First-principles data

## Cl5CsK4 in Immm
LDA results
remark: doubtful
directionally averaged hole effective mass (harmonic mean): 1.259 m_0

## WZr4 in I4/m
EAM (force field) results
remark: without LO-TO splitting
maximum zone-center phonon frequency (no LO-TO splitting): 207 cm^-1

## LaPd4Zn in F-43m
PBEsol results
electronic density of states near the Fermi level (within about 0.2 eV): 0.397 states/eV per atom
G_H: 28.86 GPa
Young's modulus E in the Hill approximation: 80.85 GPa
elastic stiffness c11: 179.7 GPa
elastic stiffness c12: 113.3 GPa
elastic stiffness c44: 26.30 GPa

## Ti3Mo2Rh in P4/mmm
SG4 results
remark: doubtful: it includes the strain energy of another functional's geometry
formation energy per atom: -0.35 eV per atom